Calculations on the reaction BBB* → B2* + B* on Rh(211) with r²SCAN+rVV10//rev-vdW-DF2 (remark: the same calculation in rev-vdW-DF2 missed its lab check; the surface itself rearranges; the saddle has no imaginary mode on a rigid slab; the slab's lower magnetic state isn't used) yield an activation barrier from the adsorbed reactant of 0.21 eV.